Calculated properties

At the r2SCAN+U level, PuCm₆O₁₂ (No. 148) shows a computed band-gap energy (incl. SOC) of 0.00 eV.
At the HSE06 level, NiTeY₂ (No. 160) shows a computed band-gap energy (incl. SOC) of 0.00 eV.
At the r2SCAN level, AuSi₃Th₂ (No. 187) shows a computed band-gap energy (incl. SOC) of 0.00 eV.
At the HSE06 level, Al₄LaO₁₂Y₃ (No. 155) shows a computed band-gap energy (incl. SOC) of 6.49 eV.
According to r2SCAN, VPt (P4/mmm) has a computed band-gap energy (incl. SOC) of 0.00 eV.
According to HSE06, CaIn₂Sb₂ (No. 166) has a computed band-gap energy (incl. SOC) of 0.00 eV.
According to r2SCAN, Bi₂InPd₇Te₂ (No. 139) has a computed band-gap energy (incl. SOC) of 0.00 eV.
At the r2SCAN level, Pt₃Ta₅ (No. 65) shows a computed band-gap energy (incl. SOC) of 0.00 eV.
At the HSE06 level, NiSbP (P213) shows a computed band-gap energy (incl. SOC) of 0.00 eV.
According to r2SCAN, InPtRhZr (No. 216) has a computed band-gap energy (incl. SOC) of 0.00 eV.
At the r2SCAN level, AuRhScZr (No. 99) shows a computed band-gap energy (incl. SOC) of 0.00 eV.
At the r2SCAN level, La₃Pt₈Sr (No. 160) shows a computed band-gap energy (incl. SOC) of 0.00 eV.